Simulation summary

PBE+U gives K4Zr3V2O12 (P-3m1) a magnetic moment of 0.1 μB/atom.